Crystal	Space group	Case	Method	Remark	Conduction-band effective mass [m0]
W3MoO12	P4mm	under an applied pressure of 8 GPa	LDA	doubtful: the gap is so narrow that the bands may be inverted	0.21
K3Sb	P63/mmc	-	GLLB-SC	-	0.25
GeSiO4	I41md	-	PBE	-	0.33
Cd3Be3S5Se	P3m1	+2% uniaxial strain parallel to [0001]	GLLB-SC	-	0.28
lithium aluminum disulfide (LiAlS2)	R3m	-	PBE+D3(BJ)	-	0.28
TlSrLaWO6	F-43m	-	revPBE	-	0.66
GeSb2S2Te2	R3m	-	LDA	-	0.16
octalithium stannate (Li8SnO6)	R-3	-	PBEsol	-	0.61